1. otherwise H-covered Ge(110), reaction GeCl2(g) → GeCl2* (addition to dangling bonds; the Ge atom bridges the two sites) at two bonded surface atoms (bare Ge and bare Ge), 1.36 nm² cell: rev-vdW-DF2//r²SCAN+rVV10 (remark: not checked against measurements) reaction energy (from the separated reactants to the product) -0.51 eV
2. hydroxylated α-cristobalite SiO₂(101) (single silanols, 4.9 OH/nm²), reaction O-WCl5* + H → O-WCl4* + HCl (ligand's removal by a hydrogen atom; following O-H* + WCl6 → O-WCl5* + HCl; the grafted W is bonded to one O of the surface), 1.63 nm² cell: rev-vdW-DF2//r²SCAN+rVV10 (remark: not checked against measurements) reaction energy (from the separated reactants to the separated products) -1.86 eV
3. decomposition of surface-bound BHF₂ to surface-bound BF₂ and hydrogen adatom on Pt(111): optB88-vdW//rev-vdW-DF2 (remark: not checked against measurements) reaction energy (each species adsorbed separately) -1.16 eV
4. ZnF₂(110) surface, ligand transfer F* + BBr3 → Br* + BFBr2, which hands Br to a top Zn atom (originally bonded to 5 F), 1.65 nm² cell: ωB97M-V//r²SCAN+rVV10 (remark: not checked against measurements; the product has a lower form) reaction energy (from the separated reactants to the separated products) -0.68 eV, desorption energy of the gaseous product 0.64 eV
5. (0001)-oriented α-Al₂O₃ with a hydroxylated surface, 15.3 bridge-bonded OH per nm², reaction O-AlEt2* + O3 → O-AlEt(CH2CH2-OOOH)* (oxidant's insertion; following O-H* + AlEt3 → O-AlEt2* + C2H6; the grafted Al is bonded to one O and one OH of the surface), 1.37 nm² cell: RPBE//r²SCAN+rVV10 (remark: not checked against measurements) reaction energy (from the separated reactants to the product) -1.48 eV, reaction energy (from the separated reactants to the product, at the best site found) -1.50 eV
6. formation of 2 carbon adatoms from surface-bound C2 on the rhodium (100) face: rev-vdW-DF2 (remark: not checked against measurements) reaction energy (each species adsorbed separately) -1.88 eV
7. the reaction Ru(cyclo[CH2CHCHCHCHCH])* → Ru* + cyclo[CH2CHCHCHCHCH]* on Ru(10-15) precovered with 11.8 O per nm², 1.35 nm² cell: r²SCAN+rVV10//rev-vdW-DF2 (remark: this method puts whole depositions too far uphill; the layer rearranges into a higher form than its reference, and a lower one may exist; an adsorbed state may be short-lived; the search may have missed a lower arrangement of the layer) reaction energy (each species adsorbed separately) 0.38 eV
8. amorphous Ga2O3, reaction Ga-O + HBr → Ga-Br + H-O of one molecule with one Ga-O bond, at one 2.01 Å bond picked as typical, with the attacked Ga bonded to 6 O, and the leaving O to 3 Ga at angles of 107° and 131° to the bond: r²SCAN+rVV10 (remark: this method missed its lab check on reaction energies; a learned potential made the glass; other bonds change too; the search is unsure in glasses with a metal; the molecule falls apart with no barrier) reaction energy (from the free gas and the empty glass, negative if favourable) 1.06 eV